Q: What does r2SCAN meta-GGA give for HfTa2P (Cmcm)?
A: The volume per atom is 17 Å³ per atom.